HSE06+BSE gives MgTe in F-43m a reflectance at 589 nm of 21.89 % and a refractive index at 589 nm of 2.758. GGA-PBEsol gives Ni7GaAs2 in I4/mmm a reflectance at 589 nm of 63.31 %, a refractive index at 589 nm of 2.128, an extinction coefficient at 589 nm of 3.663, a refractive index at 193 nm of 1.612 and an extinction coefficient at 193 nm of 1.852. MS-B86bl gives BaRhO3 in P6_3/mmc a reflectance at 589 nm of 17.67 %, a refractive index at 589 nm of 2.433, an extinction coefficient at 589 nm of 0.188 and a refractive index at 193 nm of 1.480. TM predicts that B11 TiAu in P4/nmm (-1.5% biaxial strain in the (110) plane) has a reflectance at 589 nm of 56.67 %, a refractive index at 589 nm of 3.788, an extinction coefficient at 589 nm of 3.470, a refractive index at 193 nm of 1.172 and an extinction coefficient at 193 nm of 2.334.